Computed values

Formula, Space group, System, Method, Remark, Isotropic ¹⁷⁷Hf hyperfine coupling a [MHz], Axial ¹⁷⁷Hf hyperfine coupling b (A∥ = a + 2b) [MHz]
monoclinic HfO2, P21/c, "fluorine–fluorine defect pair (F_i–F_O), charge -1, spin 1/2, on the O site with 3 Hf at a mean 2.08 Å, about C1 symmetry, nucleus: Hf with 7 O at 2.04 to 2.21 Å, 4.06 Å from the atom with the most spin", r²SCAN on HSE06 geometries, "hardly checked against measurements for such a metal; the orbital term is left out, and may be large; the isotropic part lacks core polarization", 19.2, -0.78